## MoSb4O12 (I4/mmm)
r2SCAN+U results
electron effective mass in the ab plane: 0.51 m₀
electron mass parallel to the c-axis: 0.43 m₀

## K3SrNp2O9 (P3m1)
r2SCAN+U results
average Bader volume of K: 19.5 Å³
average Bader volume of Sr: 16.3 Å³
average Bader volume of Np: 13.7 Å³
average Bader volume of O: 16.1 Å³

## LaCoZr₂N₄ (Cmcm)
r2SCAN results
occupation n_4d per Zr atom: 2.2
occupied Zr 4d band center relative to the Fermi level: -4.02 eV
occupation n_2p per N atom: 4.1
occupied N 2p band center relative to the Fermi level: -4.11 eV

## Rh₂AuIn₂ (P4/mbm)
r2SCAN results
N_4d(EF) of Rh in states/(eV·Rh atom): 0.53
N_5d(EF) of Au in states/(eV·Au atom): 0.092
N_5s(EF) of In in states/(eV·In atom): 0.035
N_5p(EF) of In in states/(eV·In atom): 0.25

## PtAg₄Au₃ (C2/m)
r2SCAN results
stiffness coefficient c46: -1.1 GPa

## Tl₅TaSe₆ (C2/m)
r2SCAN+rVV10 results
mean atomic volume: 27.4 A^3/atom

## Sc2Zn3Ga3 (Pmmm)
r2SCAN results
calculated bandgap: 0.00 eV

## Rb₂BeGeBr₆ (R3)
r2SCAN+rVV10 results
average Bader volume of Rb: 31.6 Å³
average Bader volume of Be: 2.5 Å³
average Bader volume of Ge: 19.1 Å³
average Bader volume of Br: 41.5 Å³

## C₂₆H₂₄CuF₂N₄O₈ (P1̄)
HSE06 results
calculated bandgap: 3.88 eV

## Mn₃Ir (P4/mmm)
r2SCAN results
imaginary part of the interband dielectric function at 0.5 eV: 41
imaginary part of the interband dielectric function at 0.75 eV: 28
imaginary part of the interband dielectric function at 1 eV: 25
imaginary part of the interband dielectric function at 1.25 eV: 19
imaginary part of the interband dielectric function at 1.5 eV: 19
imaginary part of the interband dielectric function at 2 eV: 27

## KTP-type KSnO(PO₄)
r2SCAN results
average Bader volume of K: 20.2 Å³
average Bader volume of Sn: 9.8 Å³
average Bader volume of P: 2.8 Å³
average Bader volume of O: 16.0 Å³

## C₂H₆KN₄O₄P (Fdd2)
r2SCAN+rVV10 results
occupation n_3p per K atom: 6.0
barycentre of the filled part of the K 3p band referenced to the valence band edge Ev: -11.26 eV
occupation n_2p per C atom: 1.7
barycentre of the filled part of the C 2p band referenced to the valence band edge Ev: -5.81 eV
occupation n_3p per P atom: 1.3
barycentre of the filled part of the P 3p band referenced to the valence band edge Ev: -5.89 eV